Within r2SCAN, Sc5Au4Sn intermetallic (P4/mmm, no. 123) is found to have a mean Bader basin volume (Sc) of 11.5 Å³, a mean Bader basin volume (Au) of 27.9 Å³ and a mean Bader basin volume (Sn) of 32.0 Å³.
NaZnAs (sodium zinc arsenide) (P4/nmm, no. 129) was studied in r2SCAN, where its mean Bader basin volume (Na) equals 9.9 Å³, its mean Bader basin volume (Zn) equals 14.7 Å³ and its mean Bader basin volume (As) equals 35.9 Å³.
Within r2SCAN+rVV10, Ba2CaSb2 (barium calcium antimonide) (P21/c, no. 14) is found to have a mean Bader basin volume (Ba) of 33.1 Å³, a mean Bader basin volume (Ca) of 16.1 Å³ and a mean Bader basin volume (Sb) of 62.2 Å³.
Within r2SCAN, orthorhombic Ag2CrO4 is found to have a mean Bader basin volume (Ag) of 17.7 Å³, a mean Bader basin volume (Cr) of 7.1 Å³ and a mean Bader basin volume (O) of 13.3 Å³.